Simulation summary

At the r2SCAN meta-GGA level, Cr on Al's site in alpha-Al2O3 (space group R-3c) (charge -1, 4 unpaired electrons) shows a d(Cr–O) to the closest O atom of 1.96 Å, a radial force constant of the shortest Cr–O pair of 10.2 eV/Å², a d(Cr–O) for the 2nd–3rd nearest O atoms of 2.02 Å, a Cr–O stretching force constant for the 2nd to 3rd nearest O atoms of 6.9 eV/Å², a Cr–O distance (4th nearest O atom) of 2.06 Å and a Cr–O stretching force constant for the 4th nearest O atom of 4.6 eV/Å². At the binary-encounter-Bethe (BEB) theory on G0W0 levels//ωB97X-D3(BJ) level, gaseous CrOBr3 (name: tribromooxochromium) (remark: not checked against measurements) shows a peak electron-impact total ionization cross section (TICS) of 16.9 Å² and an energy of the electron-impact ionisation cross-section maximum of 70 eV. At the r2SCAN on HSE06 geometries level, a Sr substitutional on Hf complexed with a Ta substitutional on Hf in ferroelectric orthorhombic hafnium oxide (charge 0, spin 1/2, about C1 symmetry, nucleus: Hf with 7 O at 2.03 to 2.27 Å, 4.0 Å from the atom with the most spin) (remark: this charge is never the stable one; the electron may be partly the host's own) shows a local spin population from Voronoi analysis of 0.008 electrons. According to HSE06 on r2SCAN geometries, a Zn atom (bonded to 6 O at 2.08 to 2.47 Å) in a-In–Ga–Zn–O with cation ratio In:Ga:Zn = 3:2:1 (quenched structure 5, no defects) (remark: such values missed their lab check; a learned potential made the glass) has a C_Q(⁶⁷Zn) of 20.2 MHz. At the r2SCAN+rVV10 level, the band of the torsion of CH3 bonded to N (mixed with the skeletal bend at Ir bonded to 9 Ir and N; skeletal bend at N bonded to two C and two Ir; one mode per cell) at the reacting site after the step SiMe3* → SiMe2* + Me* (earlier: SiMe3(NMe2) dissociates at its bond to NMe2) on clean Ir(111) (lateral cell size 1.0 nm²) (remark: not checked against measurements; the product may have lower forms) shows an infrared band strength per cell for out-of-plane polarisation of 0.0 km/mol. According to one-shot HSE06 on r2SCAN+rVV10 orbitals and geometries, an unsupported (111) nanosheet comprising 6 cationic layers of orthorhombic Pca21-HfO2 (P ∥ c, 1 × (OH⁻ at +P, H⁺ at −P), 2 Al_Hf + 1 V_O per 45 Å² cell, dopants in the −P surface cation layer) (remark: not checked against measurements; includes a lasting rearrangement of the host; sensitive to the arrangement of H; the k-mesh can miss a band edge) has an ionization energy at the positive polar face of 7.29 eV, a VBM depth below the vacuum level of the negative polar face of 7.68 eV, a P+ surface electron affinity of 1.91 eV, an electron affinity χ of the negatively poled surface of 2.30 eV and a computed VBM–CBM gap (counting any surface states) of 5.38 eV. At the LAK on r2SCAN geometries level, InGaZnO4 (R3m) with Ce on 11.1% of the In sites (1.4×10²¹ cm⁻³) (crystal with Ga and Zn in separate layers, periodic array of neutral dopants, at the undoped r2SCAN lattice, no spin-orbit coupling) (remark: not checked against measurements; dopant states pin the Fermi level, so the carrier count is an estimate) shows a VBM shift upon doping, with host-core alignment of 0.004 eV, a spectral weight retained by the valence band edge of 98 %, a fraction of the valence band edge state on cerium of 0.1 %, a valence-band-edge spin splitting ΔE_v (minority − majority) of 0.001 eV, a change in CBM energy due to doping, with the host atom cores as reference of 0.161 eV and a Bloch character retained by the conduction band edge of 94 %. At the LAK with a full core hole on r2SCAN geometries level, an O atom (neighbours Ga at 1.87 Å (which has 4 O), Ga at 1.89 Å (4 O), Ga at 1.92 Å (5 O)) in amorphous Ga-Zn oxide (Ga:Zn = 2:1) (defect-free, quenched sample 6, 1 eV broadening, energy scale calibrated to ZnO's measured peak) (remark: such values missed their lab check; a learned potential made the glass) shows a X-ray absorption onset E_onset at the O K edge (0.25 Mb criterion) of 532.86 eV, a center of mass of the O K-edge XAS spectrum between 528 and 548 eV of 538.65 eV, a location of the 1st of 2 maxima in the O K-edge absorption cross-section of 534.7 eV and an energy position of oxygen K-edge XANES peak 2 of 2 of 538.8 eV. According to PBEsol on r2SCAN geometries, Bi diffusion via vacancies in niobium nitride Nb4N3 (space group No. 139) (at a Nb lattice site with a paired Nb vacancy, rich limits bounded by the pure elements or by spontaneously forming vacancies, no competing compounds included) (remark: the same calculation in r2SCAN missed its lab check; diffusion in real samples may be far faster) has an E_a for diffusion, equilibrium c_v, Nb-rich of 5.12 eV and an E_a for diffusion, equilibrium c_v, N-rich of 3.08 eV. According to optB88-vdW//rev-vdW-DF2, CH3CH2I on Mo(110) with 1.7 preadsorbed C6H6 per nm² (simulation cell of 1.75 nm² in the surface plane) (remark: the same calculation in rev-vdW-DF2 missed its lab check on clean surfaces) has an adsorption energy (negative values indicate binding) of -1.34 eV. At the r2SCAN meta-GGA level, an O atom (bonded to 3 In and 1 Zn; 3.06 Å from the defect) at an O vacancy holding two H (charge 0; as two H on metals; the missing O was bonded to 3 In and 1 Zn; nearest metals In at 2.0 Å, In at 2.1 Å, In at 2.4 Å, Zn at 2.7 Å and In at 3.3 Å) in amorphous indium zinc oxide with an atomic In:Zn ratio of 2:1 (remark: not checked against measurements; a learned potential made the glass; with the core hole its sign may differ) shows an initial-state contribution to the O 1s binding energy shift from the average over O atoms in the defect-free film of -0.35 eV and a defect-induced initial-state shift in the O 1s binding energy of the same atom of -0.02 eV. At the PBEsol ΔSCF on r2SCAN+rVV10 geometries level, an F atom (bonded to 2 Zn of the surface; one of 3 alike) of reacted NF3 (split into NO (with O from the slab, with no bond to the surface) and 3 × F (on Zn)) on fluorinated ZnO(10-10) (wurtzite) with F at 11.9 per nm² (coverage 0.75 × 10¹⁴ cm⁻²) (remark: not checked against measurements; the surface is metastable, as it has a lower form; other products may be lower) shows a F 1s XPS chemical shift referenced to the F atom bonded to N in the free NF3 molecule of -3.59 eV. At the HSE06 hybrid DFT level, a Ge substitutional on Al complexed with a S substitutional on N in aluminum nitride (charge +1, spin 1/2, about Cs symmetry, nucleus: Al with 4 N at 1.88 to 1.92 Å, 2.67 Å from the atom with the most spin, mean of 2 alike) (remark: this charge is never the stable one) shows a ²⁷Al quadrupolar coupling constant of -2.74 MHz, an EFG asymmetry parameter η of 0.89, a local spin population from Voronoi analysis of 0.046 electrons, a spin-up minus spin-down s occupation in the atom's PAW sphere of -0.001 electrons, a p-orbital spin population in the atom's PAW sphere of 0.003 electrons and a d contribution to the site's PAW-sphere spin magnetisation of 0.007 electrons. According to optB86b-vdW, a parallel bilayer of CdCl2 on SnSe2 in AbC BcA stacking (sites lettered from the bottom, anions in capitals, strained to a common lattice) (remark: not checked against measurements) has an E_VBM − E_vac (top side) of -6.047 eV and a CB edge position vs. top vacuum level of -5.356 eV. At the HSE06 hybrid DFT level, an O vacancy with 2 N in place of 2 O beside it near the interface of Al2O3 on Si(001) (0.2 Å into the amorphous Al2O3 from interface 1, the upper (001) face of Si against Al2O3) (remark: one site in one model; its rebonding leaves an atom further out short of a bond; this method missed its lab check) shows a (+2/+1) charge transition level above the Si VBM of 0.08 eV. At the rev-vdW-DF2//r2SCAN+rVV10 level, the etch step CH3Cl(g) → CH3 (on 1 S) + Cl (on 1 Zn) (CH3Cl breaking its C-Cl bond) on adsorbate-free zinc-blende ZnS(110) surface (lateral cell area of 1.22 nm²) (remark: not checked against measurements) shows an E(TS) − E(adsorbed state) of 0.94 eV, a saddle-point energy relative to the separated reactants of 0.45 eV, a reverse barrier of 0.96 eV and an overall activation barrier (maximum energy increase from any state to a subsequent one) of 0.94 eV. According to r2SCAN on HSE06 geometries, Ca on Zr's site next to N on O's site in monoclinic ZrO2 (space group P21/c) (charge +2, spin 1/2, on the O site with 3 Zr at a mean 2.09 Å, about C1 symmetry, nucleus: N with 2 O at 1.33 to 1.37 Å, 2 Zr at 2.48 to 2.58 Å and 1 Ca at 2.94 Å, part of the defect and with the most spin) has a C_Q(¹⁴N) of 4.92 MHz and a local spin population from Voronoi analysis of 0.632 electrons. At the DFT (PBEsol) level, Zn and Hf co-doped wurtzite AlN (8.33% and 8.33% of cation sites, respectively) ((0001) epitaxial film, 0% biaxial strain, alloy modeled by one Al40Zn4Hf4N48 SQS, polarization reversal of 48 formula units along the lowest path found without constraints) (remark: not checked against measurements) shows a ferroelectric switching barrier of 80.8 meV per formula unit. According to r2SCAN on r2SCAN+rVV10 geometries, an O atom (in C8H19O3Ti; bonded to H and Ti, and to Ti of the surface; donating an H bond to O) of the adsorbed product of the step O-Ti(OtBu)3* + H2O → O-Ti(OH)(OtBu)2* + tBuOH (earlier: Ti(OtBu)4 binds at O-H and loses OtBu as tBuOH) on surface-hydroxylated anatase TiO2(001) (4.7 OH_t/nm²) (coverage 0.78 × 10¹⁴ cm⁻²) (remark: the real surface's full reconstruction is left out; the product may have lower forms) has a ground-state Bader charge of O of -1.31 e, a Bader charge on O in the core-hole state, including the charge of the hole of -0.87 e and a screening electrons gained by the adsorbate with the core hole (Bader count, which overstates charge transfer) of 0.25. According to r2SCAN+rVV10, the band of the Si-H stretch of SiH bonded to Ge and two Si (one mode per cell) at the reacting site after the step SiH3Cl(g) → SiH2Cl* + H* (at the two atoms of one dimer (bare Si and bare Ge)) on clean (2 × 1) Si(001) surface (lateral cell size 2.4 nm²) (remark: the product may have lower forms) has a mean length of the bonds involved in the stretch of 1.492 Å and a Cartesian interatomic force constant along the bond of 16.2 eV/Å². At the HSE06 ΔSCF on r2SCAN+rVV10 geometries level, an N atom (bonded to H and 2 Si, and to La of the surface) of intact adsorbed SiMe3(NHSiMe3) on clean (0001) surface of hexagonal La2O3 (coverage 0.83 × 10¹⁴ cm⁻²) (remark: its lab check passed, but had no case like this; a little less sure, as it converged slowly) shows an E_B(N 1s) (adsorbate-free surface E_vac = 0, calibrated to one experimental line) of 402.76 eV. According to RPBE//r2SCAN+rVV10, the reaction P(SiH3)3(g) + Cl* → P(SiH3)2* + SiH3Cl(g) (exchange with a surface group; the two bonds swap partners) at a surface Ge atom on Cl-covered Ge(001)-2×1 (2.56 nm² slab cell) (remark: not checked against measurements; includes a rearrangement after desorption) has an energy needed to release the adsorbed product into the gas phase of -1.32 eV. At the r2SCAN+rVV10 level, one He atom in SiOCN glass (H atomic fraction 11%, model stoichiometry Si40O40N18C10H14) (at one cell's bottleneck, in a ring of 8 Si, 2 C, 1 N and 5 O atoms, centred 2.14 Å from the nearest atom of the undisturbed glass, closest contact He to H 2.19 Å) (remark: the glass is a bond-switching model) shows a hop distance over the barrier of 8.1 Å, a largest net host-atom displacement for the hop across the barrier of 0.0 Å, an energy barrier for that single jump from its higher-energy side at coarser settings of 0.31 eV and a single-jump E_a from the more stable side (coarser settings) of 0.33 eV. At the rev-vdW-DF2 level, substitutional Mo replacing one N atom at a depth of 0.8 Å beneath the N-terminated ε-TaN(10-11) surface (structural relaxation displaces molybdenum from the site) (remark: this method missed its lab check on pure metals) shows a substitution energy of Mo for N, Mo from solid Mo, N returned to gaseous NH3 minus 3/2 H2 of 2.97 eV.